Task: estimate the r²SCAN result for (001) cleavage with S replacing Si atoms at the fracture plane in MoSi2 (I4/mmm) (C11b structure, 2.44 S per nm² or 1 per 4 primitive cells of the plane, charge-neutral cell, cleaved between atomic planes 1.33 Å apart, Si-terminated on both sides) (remark: not checked against measurements).
Answer: W_sep(with S) − W_sep(pure) per S atom for rigid cleavage -2.48 eV, theoretical cohesive strength for rigid-block separation 30.1 GPa and change in peak cohesive stress (σ_max − σ_max,pure)/σ_max,pure -14.9 %